First-principles data

crystal, system, theory, remark, result
gaseous AlCp, 10 Pa in a N2 background of 100 Pa, unimolecular rate theory on PBE0-D3(BJ), the same calculation in ωB97M-V missed its lab check on main-group rates, "decadic logarithm of the maximum total rate coefficient for single-step unimolecular decomposition in s⁻¹ at 100 °C -36.5; decadic logarithm of the maximum total rate coefficient for single-step unimolecular decomposition in s⁻¹ at 200 °C -25.0; decadic logarithm of the maximum total rate coefficient for single-step unimolecular decomposition in s⁻¹ at 300 °C -17.5; decadic logarithm of the maximum total rate coefficient for single-step unimolecular decomposition in s⁻¹ at 400 °C -12.2; T(k_tot,upper = 0.01 s⁻¹) for one-step unimolecular decomposition 750 °C"
"C2H6 adsorbed on dried amorphous SiO2, with strained, exposed Si and 1.4 free OH per nm²", "coverage 0.69 per nm², intact", r2SCAN+rVV10, "one small patch, and a learned potential made the glass; the surface is metastable, as it has a lower form", "minimum nonbonded C(ads)···H(surf) distance 2.35 Å; largest C-H bond length change, adsorbed minus free molecule 0.004 Å; largest change in d(C–C) from the free to the adsorbed molecule 0.001 Å"